{"formula": "tetragonal Ni2 Si2 Sr1", "sg": "I4/mmm", "case": "-2.4% biaxial strain in the (001) plane", "xc": "DFT-HSE06", "lowest zone-center optical phonon frequency (negative if imaginary) [cm⁻¹]": 119.0}
{"formula": "rock-salt cadmium selenide", "case": "+2% biaxial strain in the (001) plane", "xc": "optB86b-vdW", "lowest zone-center optical phonon frequency (negative if imaginary) [cm⁻¹]": 65.30}